DFT results

Formula  Case  Method  Remark  Enthalpy change from the free reactants at 298 K [kJ mol⁻¹]
the reactant complex of the gas-phase abstraction GeH4 + O → GeH3 + OH  triplet  PW6B95-D3(BJ)//ωB97X-D3(BJ)  not checked against measurements  -3.0
intermediate of the gas-phase ligand exchange MgCp2 + AlCl3 → MgCpCl + AlCpCl2  singlet, with both the old and the new bonds  PBE0-D3(BJ)//ωB97X-D3(BJ)  not checked against measurements  -125.2
intermediate of the gas-phase reaction CoCp2 + Si(OCH3)(OSiH3)3 → Co(CH3O)Cp + Si(OSiH3)3(cyclo[CHCHCHCHCH])  doublet, with both the old and the new bonds; second reactant: a molecular model of a methoxy group; surface modeled: silica  PBE0-D3(BJ)//ωB97X-D3(BJ)  not checked against measurements  122.0
product complex in the Ta(CH2)(CH3)2Cl2 + CHF3 abstraction channel of the gas-phase Ta(CH3)3Cl2 + CF3 reaction  doublet  PW6B95-D3(BJ)//ωB97X-D3(BJ)  not checked against measurements  -44.9